Relaxed structures from a DFT study of an Al vacancy near the interface of pseudomorphic Al0.5Ga0.5N on GaN(0001)

They can include metastable forms and reference structures, such as a clean host or a free molecule. Learned potentials proposed many of the starting structures, and made any amorphous part.

A periodic cell (Al79Ga240N320, charge +1), relaxed in HSE06:
639
Lattice="12.7344 11.0283 0 -12.7344 11.0283 0 0 0 25.6158" pbc="T T T"
N 0.003 1.84 0.723
N -4.778 4.595 0.679
N -1.589 4.599 0.723
N 1.591 4.595 0.679
N 4.777 4.584 0.732
N -6.37 7.351 0.679
N -3.184 7.353 0.724
N -0.007 7.353 0.679
N 3.174 7.36 0.732
N -11.14 10.109 0.724
N -7.961 10.106 0.679
N -4.775 10.108 0.724
N -1.596 10.106 0.679
N 1.591 10.112 0.725
N 4.76 10.117 0.687
N 7.971 10.12 0.729
N 11.141 10.11 0.68
N -9.554 12.86 0.679
N -6.366 12.865 0.725
N -3.186 12.858 0.68
N -0.001 12.868 0.724
N 3.175 12.871 0.68
N 6.368 12.869 0.724
N 9.553 12.871 0.679
N -4.778 15.607 0.687
N -1.592 15.625 0.724
N 1.587 15.625 0.679
N 4.776 15.625 0.724
N -3.17 18.388 0.729
N 0.002 18.382 0.679
N 3.187 18.382 0.724
N 6.37 7.355 0.966
Ga -3.188 3.68 1.336
Ga 0.002 3.679 1.348
Ga 3.166 3.659 1.342
Ga -4.782 6.431 1.335
Ga -1.593 6.437 1.35
Ga 1.569 6.427 1.342
Ga -9.545 9.192 1.349
Ga -6.373 9.185 1.335
Ga -3.181 9.191 1.349
Ga -0.01 9.188 1.338
Ga -11.14 11.946 1.35
Ga -7.965 11.938 1.337
Ga -1.595 11.939 1.337
Ga 11.14 11.948 1.336
Ga 4.763 11.966 1.343
Ga -3.176 14.686 1.343
Ga 0.007 14.707 1.349
Ga 3.176 14.709 1.337
Ga 6.371 14.713 1.348
Ga 1.591 17.46 1.336
Ga 4.781 17.465 1.348
Ga -0.002 20.217 1.337
Ga 4.724 6.404 1.367
Ga 3.178 9.199 1.367
Ga 9.564 9.199 1.365
Ga 6.361 9.258 1.353
Ga -4.771 11.944 1.351
Ga 1.592 11.954 1.351
Ga 7.969 11.97 1.354
Ga -6.363 14.695 1.367
Ga -4.721 17.424 1.353
Ga -1.569 17.461 1.355
N -3.186 3.677 3.295
N 0.001 3.678 3.302
N 3.18 3.673 3.297
N -4.778 6.432 3.295
N -1.592 6.435 3.303
N 1.587 6.432 3.297
N 4.768 6.429 3.316
N -9.55 9.191 3.303
N -6.37 9.189 3.295
N -3.183 9.191 3.303
N -0.003 9.189 3.296
N 3.183 9.193 3.312
N 6.364 9.202 3.307
N 9.553 9.193 3.311
N -11.142 11.948 3.303
N -7.962 11.946 3.296
N -4.774 11.947 3.304
N -1.594 11.945 3.296
N 1.592 11.949 3.304
N 11.14 11.947 3.295
N 4.771 11.95 3.298
N 7.961 11.952 3.305
N -6.366 14.704 3.312
N -3.184 14.701 3.298
N 0.001 14.706 3.303
N 3.18 14.705 3.295
N 6.368 14.706 3.302
N -4.768 17.455 3.307
N -1.588 17.462 3.305
N 1.59 17.461 3.295
N 4.777 17.463 3.303
N -0.003 20.218 3.296
Ga -0.001 1.838 3.934
Ga -4.775 4.597 3.936
Ga -1.593 4.596 3.934
Ga 1.59 4.594 3.94
Ga 4.771 4.586 3.945
Ga -6.367 7.353 3.936
Ga -3.187 7.352 3.933
Ga -0.004 7.354 3.94
Ga 3.173 7.354 3.945
Ga 6.368 7.354 3.936
Ga -11.143 10.108 3.934
Ga -7.959 10.108 3.937
Ga -4.778 10.106 3.934
Ga -1.593 10.109 3.938
Ga 1.585 10.112 3.939
Ga 4.769 10.118 3.948
Ga 7.964 10.117 3.945
Ga 11.147 10.113 3.941
Ga -9.551 12.863 3.939
Ga -6.369 12.859 3.939
Ga -3.183 12.862 3.94
Ga -0.003 12.867 3.935
Ga 3.18 12.871 3.94
Ga 6.366 12.87 3.937
Ga 9.554 12.871 3.939
Ga -4.772 15.615 3.948
Ga -1.591 15.622 3.937
Ga 1.592 15.625 3.937
Ga 4.774 15.625 3.933
Ga -3.176 18.383 3.945
Ga 0.004 18.382 3.939
Ga 3.183 18.38 3.933
N -0.001 1.838 5.891
N -4.776 4.596 5.892
N -1.593 4.595 5.891
N 1.591 4.595 5.894
N 4.774 4.594 5.897
N -6.368 7.352 5.892
N -3.185 7.352 5.891
N -0.001 7.353 5.894
N 3.181 7.353 5.897
N 6.367 7.353 5.89
N -11.144 10.109 5.891
N -7.96 10.109 5.893
N -4.777 10.109 5.891
N -1.593 10.109 5.893
N 1.589 10.11 5.894
N 4.774 10.111 5.898
N 7.959 10.111 5.896
N 11.143 10.11 5.895
N -9.552 12.866 5.894
N -6.369 12.865 5.894
N -3.184 12.866 5.894
N -0.002 12.867 5.892
N 3.182 12.867 5.894
N 6.366 12.867 5.892
N 9.55 12.867 5.894
N -4.776 15.622 5.899
N -1.593 15.623 5.893
N 1.591 15.624 5.893
N 4.774 15.623 5.891
N -3.184 18.381 5.896
N -0.001 18.381 5.894
N 3.182 18.38 5.891
Ga -3.184 3.678 6.528
Ga -0.002 3.676 6.528
Ga 3.181 3.675 6.531
Ga -4.777 6.434 6.527
Ga -1.594 6.433 6.528
Ga 1.589 6.433 6.531
Ga 4.774 6.433 6.53
Ga -9.552 9.19 6.527
Ga -6.368 9.19 6.527
Ga -3.186 9.189 6.527
Ga -0.002 9.191 6.53
Ga 3.18 9.192 6.533
Ga 6.367 9.191 6.53
Ga 9.551 9.192 6.532
Ga -11.145 11.946 6.528
Ga -7.96 11.946 6.529
Ga -4.777 11.945 6.529
Ga -1.592 11.947 6.529
Ga 1.59 11.948 6.529
Ga 11.142 11.949 6.529
Ga 4.774 11.951 6.531
Ga 7.958 11.95 6.531
Ga -6.369 14.702 6.533
Ga -3.182 14.703 6.531
Ga -0.001 14.704 6.528
Ga 3.183 14.706 6.528
Ga 6.366 14.706 6.528
Ga -4.776 17.462 6.53
Ga -1.591 17.461 6.531
Ga 1.592 17.462 6.528
Ga 4.774 17.462 6.527
Ga 0 20.219 6.529
N -3.185 3.676 8.483
N -0.002 3.676 8.486
N 3.182 3.676 8.486
N -4.777 6.433 8.483
N -1.594 6.433 8.486
N 1.59 6.433 8.486
N 4.774 6.433 8.487
N -9.552 9.19 8.485
N -6.368 9.19 8.483
N -3.185 9.19 8.485
N -0.001 9.19 8.485
N 3.182 9.19 8.489
N 6.366 9.19 8.485
N 9.549 9.19 8.488
N -11.144 11.947 8.486
N -7.96 11.947 8.484
N -4.777 11.947 8.487
N -1.593 11.947 8.484
N 1.59 11.947 8.487
N 4.774 11.948 8.485
N 7.957 11.948 8.488
N 11.141 11.948 8.484
N -6.369 14.704 8.489
N -3.184 14.704 8.486
N -0.002 14.704 8.486
N 3.182 14.705 8.483
N 6.366 14.704 8.486
N -4.777 17.462 8.485
N -1.593 17.461 8.488
N 1.591 17.462 8.483
N 4.774 17.461 8.485
N -0.001 20.219 8.484
Ga -0.002 1.838 9.12
Ga -4.776 4.596 9.117
Ga -1.594 4.595 9.12
Ga 1.591 4.595 9.119
Ga 4.773 4.594 9.122
Ga -6.368 7.353 9.117
Ga -3.187 7.351 9.12
Ga -0.001 7.353 9.118
Ga 3.181 7.352 9.122
Ga 6.367 7.353 9.12
Ga -11.145 10.109 9.12
Ga -7.959 10.109 9.117
Ga -4.778 10.108 9.12
Ga -1.593 10.11 9.118
Ga 1.588 10.109 9.122
Ga 4.775 10.111 9.12
Ga 7.957 10.109 9.122
Ga 11.143 10.111 9.119
Ga -9.551 12.866 9.118
Ga -6.37 12.864 9.122
Ga -3.184 12.866 9.119
Ga -0.003 12.866 9.121
Ga 3.183 12.868 9.118
Ga 6.365 12.867 9.121
Ga 9.551 12.868 9.118
Ga -4.775 15.624 9.12
Ga -1.594 15.622 9.122
Ga 1.592 15.624 9.118
Ga 4.773 15.623 9.12
Ga -3.186 18.38 9.122
Ga 0.001 18.381 9.118
Ga 3.181 18.38 9.12
N -0.004 1.837 11.079
N -4.775 4.596 11.073
N -1.596 4.594 11.079
N 1.592 4.596 11.075
N 4.771 4.594 11.081
N -6.367 7.353 11.073
N -3.188 7.351 11.079
N 0 7.353 11.074
N 3.18 7.351 11.081
N 6.368 7.353 11.076
N -11.146 10.108 11.079
N -7.958 10.11 11.073
N -4.78 10.107 11.079
N -1.592 10.11 11.074
N 1.588 10.108 11.08
N 4.776 10.11 11.075
N 7.955 10.108 11.081
N 11.143 10.111 11.075
N -9.55 12.867 11.074
N -6.371 12.865 11.08
N -3.183 12.867 11.074
N -0.004 12.865 11.079
N 3.184 12.868 11.074
N 6.363 12.865 11.08
N 9.551 12.868 11.074
N -4.775 15.625 11.075
N -1.596 15.622 11.08
N 1.592 15.625 11.073
N 4.771 15.622 11.079
N -3.188 18.379 11.081
N 0.001 18.382 11.074
N 3.18 18.379 11.079
Ga -3.188 3.675 11.716
Ga 0 3.677 11.705
Ga 3.18 3.674 11.717
Ga -4.779 6.432 11.716
Ga -1.592 6.434 11.705
Ga 1.587 6.432 11.717
Ga 4.776 6.434 11.707
Ga -9.55 9.191 11.705
Ga -6.371 9.188 11.716
Ga -3.184 9.191 11.705
Ga -0.005 9.189 11.716
Ga 3.184 9.191 11.707
Ga 6.363 9.189 11.718
Ga 9.551 9.191 11.706
Ga -11.142 11.948 11.705
Ga -7.963 11.945 11.716
Ga -4.775 11.947 11.705
Ga -1.596 11.946 11.716
Ga 1.592 11.949 11.706
Ga 4.771 11.947 11.717
Ga 7.959 11.949 11.706
Ga 11.139 11.946 11.716
Ga -6.367 14.705 11.707
Ga -3.187 14.702 11.717
Ga 0.001 14.705 11.706
Ga 3.18 14.704 11.716
Ga 6.367 14.706 11.705
Ga -4.779 17.46 11.718
Ga -1.591 17.462 11.706
Ga 1.589 17.46 11.716
Ga 4.776 17.463 11.705
Ga -0.003 20.217 11.716
N -3.215 3.659 13.683
N 0.029 3.694 13.659
N 3.152 3.659 13.684
N -4.807 6.416 13.683
N 1.56 6.416 13.684
N -1.563 6.451 13.659
N 4.805 6.451 13.662
N -9.521 9.208 13.659
N -6.399 9.172 13.683
N -3.154 9.208 13.659
N -0.032 9.173 13.683
N 3.213 9.208 13.662
N 6.336 9.173 13.686
N 9.58 9.208 13.662
N -7.991 11.929 13.683
N -1.623 11.93 13.683
N 4.744 11.93 13.684
N 11.111 11.93 13.683
N -11.113 11.965 13.659
N -4.746 11.964 13.659
N 1.621 11.966 13.66
N 7.988 11.965 13.661
N -6.338 14.722 13.662
N -3.215 14.687 13.684
N 0.03 14.722 13.66
N 3.152 14.687 13.683
N 6.397 14.723 13.659
N -4.807 17.444 13.686
N 1.561 17.444 13.683
N -1.562 17.479 13.661
N 4.805 17.479 13.659
N -0.031 20.201 13.683
Ga 0.001 1.84 14.276
Al -4.778 4.595 14.263
Ga -1.591 4.597 14.276
Al 1.589 4.594 14.262
Ga 4.776 4.596 14.277
Al -6.37 7.351 14.263
Ga -3.183 7.353 14.276
Al -0.004 7.352 14.262
Ga 3.184 7.353 14.277
Al 6.365 7.352 14.265
Ga -11.141 10.11 14.276
Al -7.961 10.108 14.263
Ga -4.774 10.11 14.276
Al -1.595 10.108 14.263
Ga 1.591 10.112 14.275
Al 4.773 10.11 14.264
Ga 7.96 10.112 14.277
Al 11.142 10.11 14.262
Al -9.553 12.864 14.262
Ga -6.366 12.866 14.275
Al -3.186 12.865 14.263
Ga 0.001 12.868 14.276
Al 3.181 12.867 14.263
Ga 6.368 12.869 14.276
Al 9.549 12.867 14.263
Al -4.777 15.622 14.264
Ga -1.59 15.624 14.276
Al 1.59 15.623 14.263
Ga 4.777 15.625 14.276
Ga -3.182 18.382 14.276
Al -0.001 18.38 14.263
Ga 3.185 18.382 14.276
N 0.028 1.855 16.235
N -4.809 4.577 16.16
N -1.564 4.612 16.235
N 1.557 4.576 16.159
N 4.802 4.612 16.238
N -6.401 7.333 16.16
N -0.035 7.334 16.159
N 6.334 7.334 16.165
N -3.157 7.369 16.235
N 3.211 7.369 16.238
N -11.114 10.126 16.235
N -7.992 10.09 16.16
N -4.748 10.125 16.235
N -1.626 10.09 16.16
N 1.618 10.127 16.234
N 4.743 10.092 16.162
N 7.986 10.127 16.238
N 11.111 10.092 16.159
N -9.584 12.846 16.159
N -3.217 12.846 16.16
N 3.149 12.849 16.16
N 9.518 12.849 16.16
N -6.339 12.881 16.234
N 0.027 12.883 16.235
N 6.395 12.885 16.235
N -4.808 15.605 16.162
N -1.563 15.64 16.235
N 1.558 15.605 16.16
N 4.803 15.64 16.235
N -3.156 18.397 16.237
N -0.032 18.362 16.16
N 3.212 18.397 16.235
Ga -3.194 3.672 16.801
Al 0.003 3.679 16.797
Ga 3.171 3.668 16.797
Ga -4.786 6.428 16.802
Al -1.589 6.436 16.797
Ga 1.578 6.427 16.797
Al 4.779 6.436 16.798
Al -9.546 9.193 16.797
Ga -6.377 9.184 16.801
Al -3.18 9.193 16.797
Ga -0.011 9.186 16.8
Al 3.185 9.196 16.792
Ga 6.357 9.187 16.8
Al 9.558 9.195 16.793
Al -11.139 11.949 16.797
Ga -7.969 11.94 16.8
Al -4.771 11.948 16.796
Ga -1.602 11.941 16.801
Ga 4.765 11.946 16.799
Ga 11.133 11.943 16.8
Al 1.595 11.952 16.796
Al 7.964 11.954 16.795
Al -6.363 14.704 16.792
Ga -3.191 14.697 16.798
Al 0.005 14.707 16.797
Ga 3.173 14.701 16.801
Al 6.371 14.709 16.797
Ga -4.784 17.456 16.8
Al -1.585 17.464 16.794
Ga 1.583 17.457 16.801
Al 4.78 17.465 16.797
Ga -0.009 20.214 16.8
N 0.033 3.696 18.693
N -1.56 6.453 18.692
N 4.809 6.453 18.701
N -9.517 9.21 18.692
N -3.151 9.209 18.692
N 3.213 9.214 18.686
N 9.588 9.213 18.688
N -11.11 11.966 18.692
N -4.742 11.965 18.692
N 1.624 11.969 18.692
N 7.993 11.972 18.691
N -6.333 14.718 18.686
N 0.033 14.725 18.693
N 6.4 14.725 18.693
N -1.555 17.48 18.691
N 4.809 17.481 18.693
N -3.216 3.66 18.762
N 3.148 3.655 18.758
N -4.808 6.415 18.762
N 1.555 6.414 18.758
N -6.4 9.171 18.762
N -0.033 9.172 18.761
N 6.335 9.174 18.769
N -7.991 11.927 18.762
N -1.624 11.928 18.762
N 4.742 11.934 18.76
N 11.111 11.931 18.762
N -3.213 14.683 18.76
N 3.151 14.688 18.762
N -4.807 17.443 18.769
N 1.561 17.444 18.761
N -0.031 20.201 18.761
Ga 0.008 1.844 19.328
Al -4.782 4.593 19.329
Ga -1.585 4.601 19.328
Al 1.584 4.591 19.326
Ga 4.782 4.587 19.311
Al -6.374 7.349 19.329
Al -0.01 7.35 19.326
Ga -3.178 7.357 19.329
Ga 3.179 7.363 19.311
Al 6.363 7.351 19.319
Ga -11.133 10.113 19.328
Al -7.965 10.104 19.328
Ga -4.768 10.111 19.329
Al -1.6 10.105 19.328
Ga 1.594 10.117 19.327
Al 4.762 10.113 19.317
Ga 7.975 10.122 19.316
Al 11.141 10.109 19.326
Al -9.558 12.859 19.326
Ga -6.359 12.865 19.327
Al -3.189 12.859 19.326
Ga 0.006 12.872 19.328
Al 3.175 12.867 19.327
Ga 6.374 12.875 19.328
Al 9.547 12.867 19.327
Al -4.78 15.611 19.317
Ga -1.583 15.627 19.327
Al 1.585 15.622 19.328
Ga 4.782 15.63 19.329
Ga -3.166 18.39 19.316
Al -0.003 18.378 19.326
Ga 3.192 18.385 19.329
N -4.811 4.575 21.223
N 1.558 4.576 21.223
N -6.403 7.331 21.223
N -0.039 7.333 21.221
N 6.334 7.334 21.245
N -7.994 10.087 21.223
N -1.629 10.088 21.222
N 4.73 10.095 21.211
N 11.111 10.092 21.223
N -9.586 12.843 21.221
N -3.22 12.841 21.221
N 9.518 12.85 21.221
N 3.144 12.85 21.221
N -4.812 15.593 21.211
N 1.554 15.605 21.222
N -0.033 18.362 21.221
N 0.032 1.857 21.292
N -1.561 4.614 21.292
N 4.807 4.601 21.274
N -3.155 7.369 21.292
N 3.204 7.378 21.274
N -11.111 10.126 21.291
N -4.746 10.124 21.292
N 1.618 10.13 21.293
N 7.998 10.132 21.28
N -6.337 12.879 21.293
N 0.027 12.885 21.292
N 6.396 12.884 21.293
N -1.564 15.641 21.293
N 4.805 15.641 21.292
N -3.146 18.405 21.28
N 3.215 18.398 21.292
Al 4.764 6.428 21.787
Ga 6.357 9.197 21.804
Ga -4.775 17.451 21.804
Ga -3.193 3.675 21.858
Al 0.004 3.68 21.86
Ga 3.171 3.663 21.852
Ga -4.787 6.428 21.859
Al -1.591 6.437 21.859
Ga 1.574 6.429 21.852
Al -9.545 9.192 21.86
Ga -6.378 9.182 21.859
Al -3.181 9.191 21.86
Ga -0.015 9.185 21.856
Al 3.182 9.198 21.852
Al 9.562 9.198 21.851
Al -11.139 11.948 21.859
Ga -7.97 11.936 21.857
Al -4.77 11.945 21.859
Ga -1.602 11.938 21.857
Ga 11.135 11.946 21.857
Al 1.593 11.954 21.859
Ga 4.759 11.951 21.853
Al 7.967 11.958 21.855
Al -6.362 14.699 21.852
Ga -3.191 14.69 21.853
Al 0.005 14.708 21.86
Ga 3.172 14.704 21.858
Al 6.371 14.711 21.861
Al -1.58 17.465 21.855
Ga 1.585 17.457 21.858
Al 4.781 17.465 21.861
Ga -0.006 20.213 21.857
N 4.546 6.301 23.667
N 6.33 9.493 23.73
N -4.533 17.28 23.73
N 3.138 3.636 23.817
N -3.215 3.666 23.819
N 0.034 3.697 23.757
N -4.811 6.415 23.819
N 1.535 6.414 23.817
N -1.564 6.455 23.756
N -9.515 9.209 23.757
N -6.402 9.169 23.82
N -3.15 9.208 23.757
N -0.038 9.17 23.819
N 3.208 9.217 23.758
N 9.596 9.218 23.756
N -7.995 11.921 23.819
N -1.621 11.918 23.818
N 11.111 11.933 23.819
N -11.111 11.962 23.756
N -4.739 11.961 23.758
N 1.623 11.973 23.758
N 4.725 11.96 23.817
N 8.004 11.994 23.755
N -6.333 14.712 23.758
N -3.2 14.655 23.817
N 0.037 14.725 23.758
N 3.146 14.697 23.818
N 6.402 14.73 23.758
N 1.565 17.444 23.818
N -1.532 17.479 23.755
N 4.812 17.483 23.757
N -0.031 20.199 23.819
Ga 0.008 1.843 24.387
Ga 4.776 4.525 24.413
Al -4.779 4.598 24.395
Ga -1.586 4.603 24.387
Al 1.583 4.59 24.395
Al -6.371 7.349 24.396
Ga -3.184 7.355 24.387
Al -0.022 7.352 24.396
Ga 3.123 7.389 24.413
Ga -11.134 10.11 24.387
Al -7.963 10.101 24.396
Ga -4.772 10.104 24.387
Al -1.599 10.102 24.396
Ga 1.575 10.124 24.389
Al 11.156 10.119 24.396
Al 4.698 10.168 24.422
Ga 8.027 10.159 24.409
Al -9.561 12.846 24.396
Ga -6.363 12.844 24.389
Al -3.179 12.839 24.397
Ga 0.001 12.871 24.387
Al 3.164 12.888 24.396
Ga 6.371 12.882 24.387
Al 9.559 12.883 24.396
Al -4.765 15.529 24.422
Ga -1.58 15.622 24.387
Al 1.587 15.628 24.395
Ga 4.78 15.631 24.387
Ga -3.109 18.417 24.409
Al 0.016 18.382 24.396
Ga 3.194 18.384 24.387
